Calculated properties

Q: What does PBEsol give for the band of the Si-O stretch of OH bonded to Si (mixed with the motion of the slab's own bonds; 2 modes per cell) at the reacting site after the step O-H* + BCl3 → O-BCl2* + HCl on α-cristobalite SiO2(101) with a single-silanol density of 4.9 nm⁻² (lateral cell size 1.6 nm²) (remark: not checked against measurements; the product may have lower forms)?
A: The per-cell infrared absorption intensity for light polarized normal to the surface is 25 km/mol.